Calculated properties

Formula & Case & Functional & Remark & Quadrupole coupling C_Q of ⁷¹Ga [MHz] \\
\hline
InGaZnO4 in a low-density amorphous state at 5.53 g/cm³ & Ga atom (bonded to 4 O; 3.10 Å from the defect) at interstitial H (charge -1; as a hydroxyl; nearest metals In at 2.6 Å, Ga at 2.6 Å, Ga at 3.1 Å, In at 3.3 Å and Ga at 3.4 Å) & HSE06 on r2SCAN geometries & such values missed their lab check; a learned potential made the glass; metals trap two of the electrons, and in HSE06 such forms are almost never as stable as charge +1 & 25.9 \\